Calculated properties

- amorphous InGaZnO4 of low density (5.24 g/cm³), O atom (bonded to 1 In and 2 Ga at 1.90 to 2.13 Å), defect-free, quenched sample 8: LAK on r2SCAN geometries (remark: such values missed their lab check; a learned potential made the glass) quadrupole coupling C_Q of ¹⁷O 5.72 MHz